Calculated properties

With HSE06@PBE, we obtain for a 2D sheet of GeSb2Se2Te2 (uniaxial strain εxx = -0.75%, x ∥ shortest lattice vector) a calculated band gap of 0.87 eV.
Calculations on La2YLuO6 (space group P3m1) with GGA-PBE yield an electron effective mass of 1.64 electron masses.
Calculations on InNbO4 (space group Cmc21) with GGA-PBE yield a density of 5.552 g/cm³, a mean distance to the nearest neighbour of 1.951 Å, a lattice constant a of 3.577 Å, a lattice constant b of 17.32 Å, a lattice constant c of 5.246 Å and a mean distance from the In site to its 7 nearest neighbours of 2.376 Å.
In experiments on Pd (Fm-3m), the Debye temperature is 274 K (low-temperature value). In experiments on Pd (fcc, Fm-3m), the Poisson's ratio is 0.385, the longitudinal speed of sound is 4540 m/s (293 K) and the transverse speed of sound is 1900 m/s, or 1.9 km/s. With GFN1-xTB (tight binding), we obtain for hcp Pd an elastic constant C44 of 20.27 GPa, a Poisson's ratio (Hill average) of 0.468, a longitudinal speed of sound in a polycrystal of 3.832 km/s, a transverse speed of sound in a polycrystal of 0.945 km/s and an elastic Debye temperature of 127.8 K.